Within HISS, self-trapped holes (a peroxide at charge +2) in amorphous InGaZnO4 (on atoms within a few Å of an O site at the top of the valence band, originally bonded to Zn at 1.97 Å, Ga at 1.99 Å, In at 2.13 Å, Zn at 2.16 Å) (remark: a learned potential made the glass; not checked against measurements, and a related check on crystals missed; a single hole may be bound too weakly; one site in one model) is found to have a double donor level (2+/+) below Ec of 1.23 eV, a donor level (+/0) below Ec of 2.85 eV, a double donor level (2+/+) above Ev of 2.26 eV and a donor level (+/0) above Ev of 0.65 eV.